r²SCAN+rVV10//rev-vdW-DF2 run on cyclo[CH2CH2CH2CH2CH2] adsorbed on Si-terminated ZrSi2(021) (axes c < a < b) (remark: the same calculation in rev-vdW-DF2 missed its lab check) finished: energy of adsorption (negative = exothermic) = -0.42 eV, formation energy relative to CH4(g) and H2(g) = 3.51 eV
rev-vdW-DF2 run on reaction 3 Ir(s) + SiH(CH3)3(g) → Ir3Si(s) + 1/2 C(s) + 5/2 CH4(g) (remark: not checked against measurements) finished: reaction energy (electronic) = -1.83 eV, Gibbs free energy change at 200 °C for gaseous reactants and products each at 1 bar = -2.56 eV, Gibbs free energy change at 300 °C for gaseous reactants and products each at 1 bar = -2.71 eV, Gibbs free energy change at 400 °C for gaseous reactants and products each at 1 bar = -2.85 eV
RPBE + Boltzmann transport with electron-phonon scattering run on nickel hydride [Fm-3m] (remark: the same calculation in r2SCAN missed its lab check on Hall coefficients for a constant mean free path) finished: ordinary low-field Hall coefficient R_H at 295 K (negative for electrons) = -0.183 ×10⁻¹⁰ m³/C, lattice-scattering-limited Hall mobility at 295 K = 3.1 cm²/Vs
DFT-r2SCAN run on ordered Hf0.5Zr0.5O2 [Pc], Sb dopant on a Hf site (Sb_Hf), polar orthorhombic phase, Hf and Zr in alternate (001) planes, charge -1 (remark: such values missed their lab check) finished: O 1s BE(defective) − BE(pristine), initial state only, 2-atom mean for the lower-valued of 2 kinds of site at 2.1 Å from the defect centre = 0.01 eV, initial-state ΔE_B(O 1s) w.r.t. perfect crystal (one atom at r = 2.1 Å from defect center, higher-valued of 2 site types at this r) = 0.22 eV, defect-induced change in the 1s binding energy of one oxygen atom 2.3 Å from the center of the defect (initial-state model, relative to the perfect crystal) = -0.30 eV, defect-induced change in the 1s binding energy of one oxygen atom 2.4 Å from the center of the defect (initial-state model, relative to the perfect crystal) = -0.24 eV, initial-state O 1s core-level binding-energy shift relative to the perfect crystal (single atom 2.6 Å from the defect center, lower value of the 2 inequivalent sites at that distance) = -0.57 eV, initial-state ΔE_B(O 1s) w.r.t. perfect crystal (one atom at r = 2.6 Å from defect center, higher-valued of 2 site types at this r) = -0.45 eV
HSE06 on r²SCAN geometries run on amorphous In-Zn-O with In:Zn = 1:3, interstitial H (charge 0; as H on metal; nearest metals Zn at 1.8 Å, Zn at 1.8 Å, Zn at 2.4 Å, Zn at 3.0 Å and Zn at 3.1 Å) (remark: not checked against measurements; a learned potential made the glass; the structure isn't a minimum in HSE06; this form is never the stable one in HSE06) finished: rms width of the whole ESR spectrum from In, Ga and H hyperfine coupling = 15.4 mT, standard deviation of the complete electron paramagnetic resonance line shape from hyperfine coupling to all indium, gallium and hydrogen nuclei but the single largest contributor = 5.5 mT, spin participation ratio (as a fraction of a cell of about 150 atoms) = 0.045
r²SCAN+rVV10 run on silicon (100) surface, 2×1 dimer reconstruction, with one hydrogen atom on each dimer atom, reaction Si-H* + HfCl4 → Si-Cl* + HfHCl3 at a full inhibitor layer of butylphosphonic acid (bound by BuPO3H2 + H* → PC4H10O3* + H2; 5.1 per nm²), less one molecule per cell,, 1.18 nm² cell (remark: not checked against measurements) finished: ΔE‡ relative to the separated reactants = 0.70 eV, activation energy E_a referenced to the adsorbed state = 1.77 eV, E_TS(inhibited) − E_TS(uninhibited), each at its best site = -0.01 eV, energy change of reaction from isolated reactants to adsorbed products = 0.35 eV, reaction energy from the separated reactants to the separated products = 1.27 eV
r²SCAN+rVV10 with HSE06 band edges run on 2H-tungsten disulfide, Ru dopant on a W site (Ru_W) finished: highest stable charge state = 1 e
DFT-HSE06 run on interstitial H near the Si0.5Ge0.5/Si(001) interface, with the Si0.5Ge0.5 pseudomorphic, 1.4 Å into the Si0.5Ge0.5 from interface 1, bonded to 1 Ge + 1 Si at charge +1, bonded to 1 Si at charge -1 (remark: one site in one model) finished: net spin magnetic moment in charge state -1 = 0.00 Bohr magnetons, d(H–Si), shortest bond of the H atom, q = -1 = 1.646 Å, partial charge of the hydrogen atom from intrinsic atomic orbitals, charge state -1 = -0.22 e
HSE06 on r²SCAN geometries run on InGaZnO4 with an amorphous structure, O atom (bonded to 2 In, 1 Ga and 1 Zn; 3.65 Å from the defect) at an O vacancy (charge +2; the missing O was bonded to 3 In and 1 Ga; nearest metals Ga at 2.1 Å, In at 2.3 Å, In at 2.4 Å, In at 2.5 Å and Zn at 3.1 Å) (remark: such values missed their lab check; a learned potential made the glass; includes a lasting rearrangement of the glass) finished: ¹⁷O quadrupolar coupling constant C_Q = -3.50 MHz
r²SCAN+rVV10 run on bare Cu(111), NH3 adsorbed on a full inhibitor layer of acetylacetone (enol) (bound by Hacac → C5H7O2* + ½ H2; 2.7 per nm²), 1.48 nm² cell (remark: includes a rearrangement of the surface) finished: nearest-neighbour distance from the molecule's N to surface Cu = 2.05 Å, nearest-neighbour distance from the molecule's H to surface O = 2.23 Å, net Bader charge of the adsorbed molecule = 0.14 e
transition-state theory on rev-vdW-DF2//r²SCAN+rVV10 run on bare TiN(100), tricarbonyl(2,3-dimethylbutadiene)ruthenium adsorbed on a full inhibitor layer of 3-hexyne (bound by hexyne → C6H9* + ½ H2; 2.8 per nm²), less one molecule per cell,, 1.78 nm² cell, gas at 10 Pa (remark: not checked against measurements; its electronic state is in doubt; the adsorbed precursor has a lower state, perhaps behind a barrier; with estimated vibrations) finished: log10 of the fractional coverage of physisorbed or chemisorbed intact molecules in equilibrium with the gas at 250 °C, not counting reactions = -8.9
DFT-r2SCAN run on Al [Fm-3m], free-standing 2.35 nm diameter [100] nanowire, 109 atoms per repeat finished: broken-bond fraction of the ideal bulk-truncated structure (bulk bonds ≤ 3.38 Å) = 12 %, fraction of atoms with CN < CN_bulk in the ideal bulk-truncated structure = 37 %
rev-vdW-DF2 run on CO2 on Co(0001) finished: adsorption-induced change in zero-point energy = 0.01 eV, net QTAIM charge on the adsorbate = -0.05 e, work function change upon adsorption at one adsorbate per 0.85 nm² = -0.08 eV, highest harmonic vibrational frequency of the adsorbate = 2326 cm-1
r²SCAN+rVV10 run on P21/c-phase Hf0.5Zr0.5O2 with an uncompensated oxygen-vacancy concentration of 1.56% of oxygen sites, clamped to the polar phase's (001) plane at 0% biaxial strain, in its own lowest orientation, one quasi-random Hf16Zr16O63 cell (remark: not checked against measurements) finished: shortest lattice parameter of the pseudocubic cell = 5.040 Å, median of the three pseudocubic lattice parameters = 5.247 Å, longest cell edge in the pseudocubic setting = 5.249 Å
r²SCAN-D4//ωB97X-D3(BJ) run on the gas-phase dissociative ionization e⁻ + CH3CCl3 → CH3CCl2 + Cl⁺ + 2 e⁻, parent molecule: 1,1,1-trichloroethane finished: thermochemical threshold at 0 K = 15.96 eV
HSE06 on r²SCAN+rVV10 geometries run on w-AlN:Sc with Sc at 16.7% of cation sites, (0001) film at 0% biaxial strain, one quasi-random Al40Sc8N48 cell (remark: this method missed its lab check) finished: calculated E_g (counting any defect levels) = 5.16 eV
LAK + Boltzmann transport with a constant mean free path run on MoHfSi [Pnma], r2SCAN structure, axes b < a < c (remark: not checked against measurements) finished: relative resistivity change in a transverse magnetic field (orbital effect, averaged over three axes, B times mean free path of 100 T nm) = 2.7 %, relative resistivity change in a transverse magnetic field (orbital effect, averaged over three axes, B times mean free path of 1000 T nm) = 74 %, longitudinal orbital MR (three-axis average, field × mean free path = 100 T nm) = 1.1 %, longitudinal orbital MR (three-axis average, field × mean free path = 1000 T nm) = 21 %
r²SCAN on r²SCAN+rVV10 geometries run on hydroxylated α-cristobalite SiO2(101) (single silanols, 4.9 OH/nm²), surface Si atom (bonded to 3 O, and to F of the adsorbate; 1.8 Å below the adsorbate-free surface's top heavy atom) beside reacted XeF2 (split into FHOXe (with OH from the slab, with no bond to the surface) and F (on Si)), coverage 0.61 per nm² (remark: other products may be lower) finished: Bader charge on Si in the ground state = 3.24 e, atoms-in-molecules (AIM) charge on Si with the core vacancy present and its charge counted = 3.54 e
r²SCAN on r²SCAN+rVV10 geometries run on bare RuAl(110) surface, surface Al atom (bonded to 6 Ru and 3 Al, and to Cl of the adsorbate; level with the adsorbate-free surface's top heavy atom; one of 2 alike) beside reacted GeCl4 (split into ClGe (on Ru) and 3 × Cl (on Al and Ru)), coverage 1.00 per nm² (remark: other products may be lower) finished: Bader charge on Al in the ground state = 1.91 e, atoms-in-molecules (AIM) charge on Al with the core vacancy present and its charge counted = 0.60 e
HSE06 ΔSCF on r²SCAN+rVV10 geometries run on am-Al2O3 with a surface OH concentration of 7.2 per nm², Si atom (bonded to 3 H and N) of intact adsorbed SiH3(NEt2), coverage 0.90 per nm² (remark: not checked against measurements; one small patch, and a learned potential made the glass; the surface is metastable, as it has a lower form) finished: core-level Si 2p3/2 binding-energy shift (relative to Si bonded to 3 H and N in gaseous SiH3(NEt2)) = 0.26 eV
HSE06 on r²SCAN geometries run on amorphous In-Ga-O with In:Ga = 3:1, O atom (bonded to 4 In; 2.90 Å from the defect) at an O vacancy holding one H (charge +1; as H on metal; the missing O was bonded to 3 In; nearest metals In at 2.0 Å, In at 2.1 Å, In at 2.2 Å, In at 3.7 Å and In at 3.7 Å) (remark: such values missed their lab check; a learned potential made the glass) finished: ¹⁷O quadrupolar coupling constant C_Q = 3.66 MHz
scalar-relativistic ωB97M-V run on an isolated pair of neutral Sc and Zr atoms, lowest electronic state found, relative to the separate atoms (remark: not checked against measurements) finished: interaction energy at a separation of 2 Å = -0.204 eV, interaction energy at a separation of 2.2 Å = -0.642 eV
DFT-HSE06 run on sinoite (disilicon dinitride oxide), Al dopant on a Si site (Al_Si), charge 0, spin 1/2, about C1 symmetry, nucleus: N with 2 Si at 1.76 Å and 1 Al at 1.93 Å, with the most spin finished: smallest-magnitude principal value of the ¹⁴N hyperfine tensor = -12.1 MHz, ¹⁴N HFC principal value A_ii (second largest in magnitude) = -12.2 MHz, ¹⁴N hyperfine A-tensor eigenvalue with the largest absolute value = 98.3 MHz, core spin-polarisation contribution to the ¹⁴N Fermi contact term = -36.3 MHz
transition-state theory on optB88-vdW//r²SCAN+rVV10 (no better than guessing on published processes) run on clean Ru(0001) vs. methylated amorphous SiO2 as a proxy for SiOCH, with Si-CH3 and OH densities of 2.8 and 1.4 nm⁻², initial uptake of bis(ethylcyclopentadienyl)ruthenium after the inhibitor acetylacetone (enol) (100 Pa; a full layer wherever it stays), precursor at 10 Pa (remark: r2SCAN+rVV10 missed its lab check on sticking probabilities; first steps on ideal surfaces, not a film's selectivity; one patch of a glass that a learned potential made; the slab may have a lower form; this approach missed its lab check on selectivity; uptake on Ru(0001) is rough; uptake on SiOCH may be too high) finished: log10 of the uptake selectivity for Ru(0001) over SiOCH (ratio of rates) at 250 °C = 11.4, log10 of the uptake selectivity for Ru(0001) over SiOCH (ratio of rates) at 350 °C = 8.7